When In2Ga8As5Sb5 [Cm] (-2% biaxial strain in the (001) plane) is calculated with GGA-PBEsol, the direction-averaged in-plane stress σip (positive for tension) is -2.272 GPa.